DFT results

r2SCAN run on amorphous InGaZnO4, Zn atom (neighbours O at 1.90, 1.99 and 1.99 Å; nearest metal Zn at 2.65 Å; 1.78 Å from the defect) at an O vacancy (charge +1; the missing O was bonded to 1 Ga and 3 Zn; nearest metals Zn at 1.8 Å, Zn at 1.9 Å, Zn at 2.6 Å, Ga at 3.0 Å and In at 3.4 Å) (remark: not checked against measurements; a learned potential made the glass; the isotropic part lacks core polarization; this form is never the stable one in HSE06) finished: isotropic ⁶⁷Zn hyperfine coupling constant = 222 MHz, ⁶⁷Zn HFC tensor principal value of least magnitude = 211 MHz, principal value of A(⁶⁷Zn) with the second-largest magnitude = 215 MHz, largest-magnitude principal value of the ⁶⁷Zn hyperfine tensor = 239 MHz
PBE0-D3(BJ)//ωB97X-D3(BJ) run on dissociative ionization of gas-phase SiClI3 by electron impact to give SiI3⁺ + Cl + 2e⁻ (remark: not checked against measurements) finished: thermochemical threshold at 0 K = 11.47 eV